First-principles data

Mn$_2$Pd$_2$Sr$_2$Si$_3$Ge (C2, #5) by PET-OMat-S (machine-learned potential) -> modulus of rigidity (Hill average) 54.22 GPa, Young's modulus (Voigt–Reuss–Hill average) 134.2 GPa, highest zone-center phonon frequency of the computed cell 353.5 cm⁻¹, mixing enthalpy with respect to I-4m2 SrPdMnGe$_2$ and I-4m2 SrPdMnSi$_2$ 1.187 meV/atom, polycrystalline Poisson's ratio ν (Hill average) 0.237, longitudinal sound speed in the polycrystalline material 5.114 km/s
InGaAg$_2$O$_4$ (P-3m1, #164) by PET-MAD-S 1.6 (machine-learned potential) -> modulus of rigidity (Hill average) 33.09 GPa, Young's modulus (Voigt–Reuss–Hill average) 91.70 GPa, elastic constant C$_{11}$ 193.0 GPa, elastic constant C$_{12}$ 89.50 GPa, elastic constant C$_{13}$ 79.43 GPa, elastic constant C$_{33}$ 356.4 GPa